[InCl2(H2O)4]+ in water, oct., spin mult. 1 by B3LYP-D4/C-PCM with 12 explicit outer waters -> av. In–Cl bond distance 2.492 Å, average In–OH₂ bond length 2.236 Å, number of hydrogen bonds donated to outer-sphere water molecules 8, number of solute–outer water hydrogen bonds with the solute as acceptor 3